When a free-standing (0001) film of 7 cation layers cut from wurtzite (P63mc) GaN (2×2 cell, with 3 × (OH⁻ added on the positive face and H⁺ added on the negative face), doped with 1 Y for Ga per 35 Å² cell, dopants in the middle layers) is calculated with one-shot HSE06 on r2SCAN+rVV10 orbitals and geometries (remark: not checked against measurements), the solution energy (taking up rock-salt YN and giving off wurtzite GaN) is 2.006 eV per Y.

When a freestanding ZrO2 membrane with (001) faces and 6 cation layers, derived from the monoclinic P21/c polymorph (Y-doped on Zr sites in a 2×1 cell, 2 Y and 1 O vacancy per 54 Å² cell, bare, dopants in the middle layers) is calculated with PBEsol on r2SCAN+rVV10 geometries (remark: not checked against measurements; the doped film is only metastable), the dopant formation energy with bixbyite Y2O3 as source and monoclinic ZrO2 as sink is 0.430 eV per Y and the magnitude of the doping-induced change in the vacuum-level step is 0.05 eV.